At the LAK on r²SCAN geometries level, a Zn atom (bonded to 5 O; to 4 O without the defect; 2.56 Å from the defect) at interstitial H (charge -1; as a hydroxyl; nearest metals Zn at 2.5 Å, Zn at 2.6 Å, Ga at 2.7 Å, In at 2.8 Å and Ga at 3.0 Å) in In-Ga-Zn oxide (amorphous, 2:1:1 metal atomic ratio) (remark: such values missed their lab check; a learned potential made the glass; the structure isn't a minimum in HSE06; metals trap two of the electrons, and in HSE06 such forms are almost never as stable as charge +1; includes a lasting rearrangement of the glass) shows a ⁶⁷Zn NMR quadrupolar coupling parameter C_Q of -21.7 MHz. According to r²SCAN with semicore states, a Zn atom (bonded to 5 O at 1.95 to 2.16 Å) in In-Ga-Zn oxide (amorphous, 1:3:2 metal atomic ratio) (defect-free quenched configuration #1) (remark: such values missed their lab check; a learned potential made the glass) has a ⁶⁷Zn NMR quadrupolar coupling parameter C_Q of -14.1 MHz. At the r²SCAN level, a Zn atom (bonded to 4 O; to 5 O without the defect; 3.71 Å from the defect) at an O vacancy holding one H (charge +1; as H on metal; the missing O was bonded to 1 In, 1 Ga and 2 Zn; nearest metals Ga at 1.9 Å, In at 2.2 Å, Zn at 2.3 Å, Zn at 2.5 Å and Zn at 3.6 Å) in melt-quenched amorphous InGaZnO<sub>4</sub> (quench rate 270 K/ps) (remark: such values missed their lab check; a learned potential made the glass; includes a lasting rearrangement of the glass) shows a ⁶⁷Zn NMR quadrupolar coupling parameter C_Q of 21.2 MHz and a quadrupole asymmetry parameter η of 0.76. According to HSE06 on r²SCAN geometries, a Zn atom (bonded to 4 O; to 5 O without the defect; 2.59 Å from the defect) at interstitial H (charge +1; as a hydroxyl; nearest metals Zn at 2.5 Å, Zn at 2.5 Å, Zn at 2.6 Å, Zn at 2.6 Å and Zn at 2.6 Å) in a-InZnO (In:Zn = 1:3) (remark: such values missed their lab check; a learned potential made the glass; includes a lasting rearrangement of the glass) has a ⁶⁷Zn NMR quadrupolar coupling parameter C_Q of -16.5 MHz. At the LAK on r²SCAN geometries level, a Zn atom (bonded to 4 O; to 5 O without the defect; 2.88 Å from the defect) at an O vacancy holding one H (charge -1; as H on metal; the missing O was bonded to 2 Ga and 2 Zn; nearest metals Ga at 1.8 Å, Ga at 2.2 Å, Zn at 2.4 Å, Zn at 2.6 Å and Zn at 2.9 Å) in In-Ga-Zn oxide (amorphous, 1:3:6 metal atomic ratio) (remark: such values missed their lab check; a learned potential made the glass; metals trap two of the electrons, and in HSE06 such forms are almost never as stable as charge +1) shows a ⁶⁷Zn NMR quadrupolar coupling parameter C_Q of 34.3 MHz. At the HSE06 on r²SCAN geometries level, a Zn atom (bonded to 5 O; 3.02 Å from the defect) at an O vacancy holding one H (charge +1; as H on metal; the missing O was bonded to 1 In, 2 Ga and 1 Zn; nearest metals Ga at 2.0 Å, Ga at 2.2 Å, Zn at 2.2 Å, In at 2.6 Å and Ga at 2.9 Å) in amorphous In-Ga-Zn oxide (In:Ga:Zn = 2:3:1) (remark: such values missed their lab check; a learned potential made the glass; includes a lasting rearrangement of the glass) shows a ⁶⁷Zn NMR quadrupolar coupling parameter C_Q of 21.0 MHz. According to r²SCAN, a Zn atom (bonded to 4 O; 2.40 Å from the defect) at interstitial H (charge +1; as a hydroxyl; nearest metals Zn at 2.4 Å, Zn at 2.5 Å, Zn at 2.5 Å, Zn at 2.6 Å and Zn at 2.7 Å) in a-InZnO (In:Zn = 1:5) (remark: such values missed their lab check; a learned potential made the glass; includes a lasting rearrangement of the glass) has a ⁶⁷Zn NMR quadrupolar coupling parameter C_Q of -16.3 MHz and a quadrupole asymmetry parameter η of 0.54. At the r²SCAN level, a Zn atom (bonded to 4 O; 3.51 Å from the defect) at interstitial H (charge -1; as H on metal; nearest metals Zn at 1.7 Å, Zn at 1.7 Å, In at 2.8 Å, Ga at 3.0 Å and Zn at 3.4 Å) in amorphous In-Ga-Zn oxide (In:Ga:Zn = 1:1:4) (remark: such values missed their lab check; a learned potential made the glass; usually not the lowest form at this charge) shows a ⁶⁷Zn NMR quadrupolar coupling parameter C_Q of 20.2 MHz and a quadrupole asymmetry parameter η of 0.69. According to HSE06 on r²SCAN geometries, a Zn atom (bonded to 4 O; 2.64 Å from the defect) at interstitial H (charge +1; as a hydroxyl; nearest metals Ga at 2.2 Å, Zn at 2.4 Å, Zn at 2.5 Å, Zn at 2.6 Å and Ga at 2.7 Å) in a-GaZnO (Ga:Zn = 1:1) (remark: such values missed their lab check; a learned potential made the glass) has a ⁶⁷Zn NMR quadrupolar coupling parameter C_Q of -32.9 MHz. According to r²SCAN, a Zn atom (bonded to 5 O; to 4 O without the defect; 2.55 Å from the defect) at an O vacancy holding two H (charge +2; as one H on metal and a hydroxyl; the missing O was bonded to 1 In, 1 Ga and 2 Zn; nearest metals In at 2.0 Å, Zn at 2.2 Å, Zn at 2.4 Å, Ga at 2.6 Å and Zn at 3.5 Å) in In-Ga-Zn oxide (amorphous, 1:1:2 metal atomic ratio) (remark: such values missed their lab check; a learned potential made the glass; includes a lasting rearrangement of the glass) has a ⁶⁷Zn NMR quadrupolar coupling parameter C_Q of -23.6 MHz and a quadrupole asymmetry parameter η of 0.14. According to HSE06 on r²SCAN geometries, a Zn atom (bonded to 4 O; 3.22 Å from the defect) at interstitial H (charge -1; as H on metal; nearest metals In at 1.8 Å, Zn at 1.8 Å, In at 3.0 Å, Zn at 3.1 Å and Zn at 3.2 Å) in In-Ga-Zn oxide (amorphous, 2:1:2 metal atomic ratio) (remark: such values missed their lab check; a learned potential made the glass; usually not the lowest form at this charge; the sign means little, as η is near 1) has a ⁶⁷Zn NMR quadrupolar coupling parameter C_Q of 22.0 MHz. According to r²SCAN, a Zn atom (bonded to 4 O; 2.31 Å from the defect) at interstitial H (charge -1; as a hydroxyl; nearest metals Zn at 2.3 Å, Ga at 2.5 Å, In at 2.5 Å, Zn at 2.7 Å and Ga at 2.8 Å) in In-Ga-Zn oxide (amorphous, 4:1:1 metal atomic ratio) (remark: such values missed their lab check; a learned potential made the glass; it may ionize in a larger cell; metals trap two of the electrons, and in HSE06 such forms are almost never as stable as charge +1) has a ⁶⁷Zn NMR quadrupolar coupling parameter C_Q of 20.4 MHz and a quadrupole asymmetry parameter η of 0.39. According to HSE06 on r²SCAN geometries, a Zn atom (bonded to 4 O at 1.92 to 2.06 Å) in In-Ga-Zn oxide (amorphous, 2:2:1 metal atomic ratio) (defect-free quenched configuration #7) (remark: such values missed their lab check; a learned potential made the glass) has a ⁶⁷Zn NMR quadrupolar coupling parameter C_Q of 16.4 MHz. According to HSE06 on r²SCAN geometries, a Zn atom (bonded to 4 O; to 5 O without the defect; 3.07 Å from the defect) at an O vacancy (charge +2; the missing O was bonded to 1 In and 3 Zn; nearest metals Zn at 1.9 Å, In at 2.1 Å, Zn at 2.2 Å, Zn at 3.1 Å and Zn at 3.2 Å) in amorphous In-Zn oxide (In:Zn = 1:1) (remark: such values missed their lab check; a learned potential made the glass) has a ⁶⁷Zn NMR quadrupolar coupling parameter C_Q of -38.0 MHz. According to HSE06 on r²SCAN geometries, a Zn atom (bonded to 3 O and 1 H; to 4 O without the defect; 1.72 Å from the defect) at interstitial H (charge -1; as H on metal; nearest metals Zn at 1.7 Å, Zn at 1.7 Å, Zn at 2.8 Å, Ga at 2.8 Å and Zn at 3.1 Å) in a-GaZnO (Ga:Zn = 1:2) (remark: such values missed their lab check; a learned potential made the glass; usually not the lowest form at this charge; the sign means little, as η is near 1) has a ⁶⁷Zn NMR quadrupolar coupling parameter C_Q of -19.3 MHz. At the HSE06 on r²SCAN geometries level, a Zn atom (bonded to 4 O; 3.35 Å from the defect) at an O vacancy holding one H (charge -1; as H on metal; the missing O was bonded to 4 Zn; nearest metals Zn at 1.4 Å, Zn at 1.6 Å, Zn at 1.8 Å, Zn at 2.2 Å and Zn at 3.6 Å) in a-GaZnO (Ga:Zn = 1:5) (remark: such values missed their lab check; a learned potential made the glass; metals trap two of the electrons, and in HSE06 such forms are almost never as stable as charge +1) shows a ⁶⁷Zn NMR quadrupolar coupling parameter C_Q of 31.2 MHz.